Task: estimate the DFT-PBEsol result for Sc$_{3}$TlIn$_{2}$Te$_{6}$ (C2/m).
Answer: formation energy -0.9 eV per atom

Q: What does SOGGA11 give for Ca$_{4}$NPTe (Cmcm) (remark: doubtful: it includes the strain energy of another functional's geometry)?
A: The formation energy is -1.2 eV per atom.

Q: What does DFT-PBEsol give for ordered Cd$_{0.5}$Zn$_{0.5}$Ga$_{3}$ (P4/mmm)?
A: The formation energy is 0.1 eV per atom.

Task: estimate the SevenNet-l3i5 (machine-learned potential) result for Sn$_{3}$Si$_{2}$Ge$_{4}$C$_{3}$ (Cm).
Answer: formation energy 0.4 eV per atom

Q: What does DFT-HSE06 give for Ru$_{2}$Cu$_{2}$Co (Immm) (remark: doubtful: it relaxed to a cell whose proportions differ from the given one's by over 8%)?
A: The formation energy is 0.1 eV per atom.

Q: What does DFT-r2SCAN give for TiVC (P2$_{1}$/m)?
A: The formation energy is -0.6 eV per atom.

Task: estimate the DFT-HSE06 result for CdInBiTe (R3m) (remark: doubtful: it includes the strain energy of another functional's geometry).
Answer: formation energy -0.3 eV per atom

Task: estimate the PET-OMAD-S (machine-learned potential) result for ZrNbV$_{4}$ (F-43m).
Answer: formation energy 0.0 eV per atom

Q: What does DFT-PBEsol give for ordered Sr$_{2}$Sb$_{0.5}$As$_{0.5}$ (Cmcm)?
A: The formation energy is -0.9 eV per atom.

Task: estimate the mBEEF result for ordered Cs$_{0.5}$Rb$_{1.5}$AuBi (Pm).
Answer: formation energy -0.5 eV per atom

Q: What does MS-B86bl give for La$_{2}$Pt$_{2}$Mg (Immm) (remark: doubtful: it includes the strain energy of another functional's geometry)?
A: The formation energy is -0.9 eV per atom.

Task: estimate the LDA+SOC result for ordered Nb$_{0.5}$Ta$_{0.5}$Al$_{5}$ (P312).
Answer: formation energy -0.2 eV per atom